DFT (LDA) predicts that Ag2MnAlS4 (I-4, No. 82) has a degree of spin polarisation around E_F of 92.99 % and a largest local spin magnetic moment μ_spin of 4.166 μB.
vdW-DF2 predicts that a neutral oxygen vacancy (next to 2 Ir and 1 Ru) in RuIr3O8 (R-3, No. 148) (cell size N_atoms = 24) (remark: doubtful: the average over energy may be far from the value at the Fermi level itself, and can even change the other way) has a D(E) averaged from about 0.4 eV below to about 0.4 eV above E_F of 0.635 states/eV per atom.
DFT (r2SCAN) gives MgCu2 (P63/mmc, No. 194) a D(E) averaged from about 0.4 eV below to about 0.4 eV above E_F of 0.358 states/eV per atom.
DFT (PBEsol) predicts that the (100) surface plane of WZnAl2 (I-4m2, No. 119) (9.2 Å thick film) has a D(E) averaged from about 0.2 eV below to about 0.2 eV above E_F of 0.555 states/eV per atom.
DFT (PBEsol) gives the (110) surface plane of Mg2ScPd (F-43m, No. 216) (9.4 Å thick film) a calculated energy band gap of 0.0 eV.
DFT (PBEsol) gives P substituting for S in Pb4SnSSe4 (R3m) (1 in 4) (remark: doubtful) a substitutional energy of 1.4 eV.
DFT (PBEsol) predicts that the (101) surface plane of NaFeP (P4/nmm, No. 129) (13.1 Å thick film) has a mean nearest-neighbour distance of 2.400 Å, a film thickness t from the outermost nuclear positions of 12.39 Å and a minimum nearest-neighbour distance of 2.124 Å.
DFT (LDA) predicts that As substituting for Sn in 4H-SnS2 (P63mc) (1 in 8) has a calculated energy gap between occupied and unoccupied states of 0.000 eV.
PET-OMat-S (machine-learned potential) gives a substitutional iodine impurity at the selenium site (next to 4 Cu) in ordered Cu2Te0.5Se2.5 (Pmmn, No. 59) (1/20 substitution) a substitutional energy of 0.2 eV.
DFT (PBEsol) predicts that a neutral magnesium vacancy in MgPd2Ag (P4/mmm, No. 123) (cell size N_atoms = 32) has a D(E) averaged from about 0.4 eV below to about 0.4 eV above E_F of 0.451 states/eV per atom.
hybrid DFT (HSE06) predicts that the (010) surface plane of Sc3Zn4Al2 (C2/m, No. 12) (6.5 Å thick film) (remark: doubtful: it includes the strain energy of another functional's geometry) has a γ_surf of 1.5 J m⁻².
DFT (LDA) gives a neutral nitrogen vacancy (site 4 of 8) in ordered Sn0.5Si2.5N4 (Pm, No. 6) (pure-element reservoirs, 28-atom supercell) (remark: doubtful: it includes the strain energy of another functional's geometry) a defect formation energy of 2.1 eV.
hybrid DFT (HSE06) gives the (101) surface plane of Ti6CBi2 (I4/mmm, No. 139) (19.4 Å thick film) a calculated energy band gap of 0.0 eV.
HSE06+D3(BJ) gives a sheet of InGa5Te4S2 (Cm) (1 layer) a m_e* of 0.32 m0.
DFT (r2SCAN) gives the (100) surface plane of Cs2VOF5 (I4mm, No. 107) (6.2 Å thick film) a calculated E_g^dir of 3.374 eV.
DFT (r2SCAN) predicts that a (110) film of DyS (about 8 Å thick, with Y for the outermost Dy) (remark: doubtful: the cell isn't fully relaxed) has a magnetic moment of 1.0 μB per atom.
DFT (PBEsol) predicts that Rh2Zn4GeSi (P-6m2) has a lowest q = 0 optical phonon frequency ν_opt (minus sign if imaginary) of 76.15 cm-1.
DFT (PBEsol) gives a neutral sulfur antisite on the cadmium site (next to 1 S and 3 Se) in Cd5ZnS2Se4 (P31m, No. 157) (pure-element reservoirs, 36-atom supercell) a defect formation energy of 3.3 eV.
hybrid DFT (HSE06) gives the (100) surface of CdC4N2H4Cl2 (C2/m) (5.8 Å film) a calculated energy band gap of 3.6 eV.
r²SCAN+rVV10 predicts that a substitutional arsenic impurity at the phosphorus site in a sheet of NaAlP2Se6 (25% As doping) has a CBM depth below vacuum of 4.1 eV.
DFT (r2SCAN) predicts that a neutral O vacancy in ZnInNO (Pca21) (32-atom cell, from the pure elements) has a defect formation energy of 4.2 eV.
DFT (r2SCAN) gives a neutral indium vacancy (site 1 of 2) in CdIn2GeO6 (R3, No. 146) (cell size N_atoms = 40) a M_tot per cell of 2.999 μB and a largest local spin magnetic moment μ_spin of 0.533 μB.
MACE-MPA-0 (machine-learned potential) gives the (111) surface plane of MnIr3 (Pm-3m, No. 221) (6.5 Å thick film) a γ_surf of 2.3 J m⁻².
DFT (PBEsol) predicts that weberite-type Na2NiCrF7 has a magnetic moment of 0.5 μB per atom.